Computed values

Task: estimate the DFT (PBE) result for Pb2Ti2P3Cl3 in P-6m2, No. 187 (external pressure of 1.5 GPa).
Answer: unit-cell edge length a 6.285 Å, unit-cell edge length c 6.031 Å, crystal density 5.710 g cm⁻³, nearest-neighbor distance averaged over all atoms 2.630 Å, shortest Pb nearest-neighbour distance 3.143 Å and longest center-to-vertex distance in the Pb coordination polyhedron 3.855 Å

Task: estimate the PET-MAD-S 1.6 (machine-learned potential) result for Ga3SbN4 in P3m1, No. 156.
Answer: elastic stiffness coefficient c11 273.9 GPa, elastic stiffness coefficient c12 94.96 GPa, elastic stiffness coefficient c13 39.26 GPa, elastic stiffness coefficient c33 203.7 GPa and elastic stiffness coefficient c44 -53.78 GPa